Calculated properties

S1 Sb4 Sc5 (space group Immm) | PBEsol | volume: 23.0 Å³/atom
Au4 Hf1 V1 (space group P4/mmm) | HSE06 | density of states within about 0.2 eV of the Fermi level: 0.268 states/eV per atom | spin polarisation near the Fermi level: 17.47 % | largest spin moment on one atom: 2.417 μB
(101̄0) Al6 Cu3 Sr2 surface (space group P6̄2m), 6.7 Å thin film | PET-MAD-S 1.6 (machine-learned potential) | surface energy: 0.97 J/m2
HfPt3S8 (space group C2/m), Bi substituting for Pt (site 2 of 2), 1 in 9 | r2SCAN+D3(BJ) | lattice constant a: 11.47 Å | lattice constant b: 7.086 Å | lattice constant c: 8.404 Å | mean distance from the doped site to its 6 nearest neighbours: 2.672 Å | change in volume per atom: 3.173 %
Pt2 Sn2 Zn3 (space group P6₃/mmc), neutral Zn self-interstitial, 42-atom supercell, referenced to the pure elements | MS0 (remark: doubtful: it includes the strain energy of another functional's geometry) | formation energy: 1.21 eV
Ge2 Pd1 Y1 (space group P2₁/m), Y-site Hf, 1 in every 8 substituted | r2SCAN | lattice constant a: 3.950 Å | lattice constant b: 4.224 Å | lattice constant c: 9.363 Å | mean distance from the doped site to its 14 nearest neighbours: 3.223 Å | change in volume per atom: -1.521 %
Ta5Ru (space group Cmmm) | PET-MAD-S 1.6 (machine-learned potential) | formation energy: -0.16 eV/atom
Ba1 Bi1 Hg1 Rb1 (space group F4̄3m), neutral Hg on the Ba site, 32-atom supercell, referenced to the pure elements | r2SCAN+D4 (remark: doubtful: it includes the strain energy of another functional's geometry) | formation energy: 2.79 eV
Cu1 F6 Li1 Na1 (space group P312) | LDA | density of states within about 0.2 eV of the Fermi level: 0.591 states/eV per atom | spin polarisation near the Fermi level: 98.49 % | largest spin moment on one atom: 0.445 μB
W3CrB4 (space group Imm2), (100) surface, 4.6 Å film | r2SCAN | mean distance to the nearest neighbour: 2.026 Å | distance between the film's outermost nuclei: 3.099 Å | shortest distance between two atoms: 1.794 Å
B2 Gd1 Ru3 (space group P6/mmm) | r2SCAN | density of states within about 0.4 eV of the Fermi level: 0.633 states/eV per atom | spin polarisation near the Fermi level: 17.92 % | largest spin moment on one atom: 7.190 μB
(100) Ba1 Pd1 Sr3 surface (space group I4mm), 12.1 Å thin film | PBEsol | density of states within about 0.2 eV of the Fermi level: 0.670 states/eV per atom
(111) Ca2 Rh1 surface (space group Fm3̄m), 11.8 Å thin film | optB86b-vdW (remark: doubtful: it includes the strain energy of another functional's geometry) | surface energy: 0.69 J/m2
La2PtAl6Si4 (space group R-3m), (10-11) surface, 7.2 Å film | mBEEF | work function: 3.75 eV
In1 Mn1 Pd2 (space group Fm3̄m) | HSE06 | net magnetic moment: 1.16 μB/atom
(010) Mg1 Se1 Te3 Zn3 surface (space group Cm), 4.3 Å thin film | r2SCAN | calculated band gap: 3.22 eV
Ba1 O6 Pb1 Zr2 (space group Imm2) | r2SCAN | mean electron effective mass: 0.61 m_e
MoInO4 (space group C2/c) | MACE-MPA-0 (machine-learned potential) | shear modulus (Hill average): 44.84 GPa | Young's modulus (Hill average): 120.2 GPa | Poisson's ratio (Hill average): 0.340 | longitudinal speed of sound in a polycrystal: 5.438 km/s | transverse speed of sound in a polycrystal: 2.679 km/s | elastic Debye temperature: 389.3 K
Ge1 N8 Si2 Sn3 (space group R3m), N-site P (next to 2 Si and 2 Sn), 1 in every 16 substituted | r2SCAN | substitution energy: 2.69 eV
(010) Ge2 Sb2 Se1 Te4 surface (space group Cm), 11.8 Å thin film | r2SCAN | mean distance to the nearest neighbour: 2.701 Å | distance between the film's outermost nuclei: 9.570 Å | shortest distance between two atoms: 2.543 Å
Fe4 Sc1 V1 (space group F4̄3m), neutral Fe vacancy, supercell size: 24 atoms | PBEsol (remark: doubtful) | density of states within about 0.4 eV of the Fermi level: 1.115 states/eV per atom | spin polarisation near the Fermi level: -11.74 % | net spin moment of the cell: 15.44 μB | largest spin moment on one atom: 1.689 μB
As1 Ni2 P1 Rh2 (space group P4mm) | HSE06 | density of states within about 0.4 eV of the Fermi level: 0.103 states/eV per atom
In1 S1 Ti2 (space group R3m), neutral In vacancy, 28-atom supercell, referenced to the pure elements | r2SCAN+D3(BJ)-ATM | formation energy: 2.57 eV
(112̄0) C4 Si1 Ta2 Zr1 surface (space group P3m1), 6.7 Å thin film | HSE06 (remark: doubtful: this k-mesh is coarse for a metal) | ionization energy: 4.06 eV
Ba2SrSeO6 (space group Fm-3m), (110) surface, 5.9 Å film | mBEEF | electron affinity: 2.61 eV
(001) Ga3 Sr2 surface (space group Cmcm), 10.8 Å thin film | LDA (remark: doubtful: it includes the strain energy of another functional's geometry) | surface energy: 1.03 J/m2
monoclinic MgWO₄, W-site Co, x_Co = 25% | PBEsol+DMFT | largest lasting moment of a d shell in the paramagnet: 0.432 μB | largest instantaneous moment of a d shell: 1.473 μB
Au1 In3 Pd5 (space group P6₃/mcm), Pd-site Li (14-fold site), 1 in every 20 substituted | PET-MAD-S 1.6 (machine-learned potential) | substitution energy: -0.10 eV
C5 Hf4 Ta1 (space group R3̄m), neutral C vacancy (site 1 of 3), supercell size: 30 atoms | r2SCAN | mean outward shift of the defect site's first shell of neighbours: 0.097 Å | largest shift of a host atom: 0.097 Å
(112̄0) Ga2 In1 Rh1 Sc4 surface (space group R3̄m), 9.5 Å thin film | optPBE-vdW | density of states within about 0.2 eV of the Fermi level: 0.797 states/eV per atom
SnTeS4, neutral Te vacancy in a sheet, 36-atom cell | LDA | ionization energy: 6.32 eV
Mg2SiO4 (space group P-3m1), Au substituting for Si, 1 in 6 | r2SCAN+rVV10 | net spin moment of the cell: 1 μB | largest spin moment on one atom: 0.623 μB